DFT results

[r2SCAN] Nb in Im3̄m, No. 229, calcium diffusing by the vacancy mechanism, replacing niobium, with a niobium-site vacancy as its partner: Bader charge of Ca (in the lowest state) = 1.13 e, magnetic moment of Ca (in the lowest state) = 0 μB, relaxation volume (in the lowest state) = 1.1 Å³, shortest Ca-Nb distance (in the lowest state) = 2.94 Å
[r2SCAN] MoC in P-6m2, Ca on Mo's site: Bader charge of Ca = 1.22 e, magnetic moment of Ca = 0.11 μB, relaxation volume = 7.3 Å³, shortest Ca-C distance = 2.35 Å, shortest Ca-Mo distance = 2.83 Å
[r2SCAN] TiSi₂ in Fddd, No. 70, calcium substituting for silicon: Bader charge of Ca = 1.06 e, magnetic moment of Ca = 0 μB, relaxation volume = 15.7 Å³, shortest Ca-Ti distance = 2.71 Å, shortest Ca-Si distance = 2.75 Å
[r2SCAN] w-AlN, vacancy on the nitrogen sublattice next to calcium substituting for aluminum, charge -2, atom: Ca with 4 N at 2.22 to 2.96 Å and 1 Al at 2.82 Å, part of the defect (remark: the vacancy's electrons may be shared out unevenly): Bader charge of Ca (ground state) = 1.27 e
[r2SCAN] Mo₂C in Pbcn, No. 60, calcium substituting for molybdenum: Bader charge of Ca = 1.20 e, magnetic moment of Ca = 0 μB, relaxation volume = 7.3 Å³, shortest Ca-C distance = 2.27 Å, shortest Ca-Mo distance = 2.92 Å